Computed values

## RbLaSe2 (space group R-3m, #166)
G0W0@r2SCAN (with r2SCAN's spin-orbit coupling added) results
computed Eg^dir (G0W0+SOC): 3.92 eV
computed ΔEg (direct minus fundamental, SOC-corrected G0W0): 0.41 eV

## KGaGe (space group P6_3/mmc, #194)
G0W0@r2SCAN (with r2SCAN's spin-orbit coupling added) results
computed Eg^dir (G0W0+SOC): 0.91 eV
computed ΔEg (direct minus fundamental, SOC-corrected G0W0): 0.28 eV